[optB88-vdW//r2SCAN+rVV10] clean Cu(111), reaction [C5H4N]* + HfI4 → I* + [C5H4N]HfI3* at a full inhibitor layer of pyridine (bound by pyridine → C5H4N* + ½ H2; 4.7 per nm²), A = 1.48 nm² per cell (remark: not checked against measurements; a surface atom is drawn up, over an unknown barrier): final-state energy with products adsorbed, relative to reactants at infinite separation = 0.69 eV